DFT results

Within vdW-DF3-opt2, C15 TaV2 is found to have a net magnetization of 0.00 μB/atom.